| Formula | Symmetry | System | Theory | Result |
|---|---|---|---|---|
| In₈Al₂N₈BiSb | Pm | - | DFT-r2SCAN | DOS within ~0.4 eV of EF 0.124 states/eV per atom |
| CoFe₈ | I4/mmm | - | DFT-PBEsol | DOS within ~0.2 eV of EF 0.856 states/eV per atom; electron spin polarization in an energy window around EF 33.02 %; maximum atom-resolved spin moment 2.369 Bohr magnetons |
| Pb₄Fe₄LaCa | P4/mmm | - | AM05 | net magnetization 1.1 μ_B/atom |
| FeYKCl₆ | P312 | - | DFT-PBEsol | average volume per atom 28 A^3/atom |
| NiCo₃ | R-3m | ε_biax = +3% in the (0001) plane | AM05 | average volume per atom 11 A^3/atom |
| orthorhombic CuSrO₂ | - | uniaxial strain ε = -1.2% along [001] | DFT-r2SCAN | longest Cu–X distance (X = first-shell neighbor) 1.945 Å; avg. transverse strain εT 0.300 % |
| D03 Fe₃Ge | - | uniaxial strain ε = +1.5% along [111] | DFT-PBEsol | orbital moment m_orb of the most strongly magnetic element 0.031 Bohr magnetons; ΔE vs. the undeformed cell 2.639 meV atom⁻¹; uniaxial normal stress (compression negative) 4.936 GPa |
| BiNiNb₂ | P2₁/m | ε_biax = +1% in the (010) plane | HSEsol+SOC | calculated band gap 0.0 eV |